Calculated properties

Task: estimate the HISS result for Cd4SeTe3 [P4/mmm].
Answer: lowest q = 0 optical phonon frequency ν_opt (minus sign if imaginary) -52.87 cm^-1

Experimentally, ZnSiO3 (amorphous) at ambient pressure has a refractive index of 1.65 (at 589 nm).
Q: What does GGA-PBEsol give for ilmenite-type zinc metasilicate [No. 148] (at a pressure of 2.5 GPa)?
A: The lowest q = 0 optical phonon frequency ν_opt (minus sign if imaginary) is 146.4 cm^-1, the relative permittivity εr (electronic contribution, averaged over directions) is 3.832, the directionally averaged long-wavelength refractive index is 1.958 and the birefringence n∥ − n⊥ relative to the optic axis is 0.026.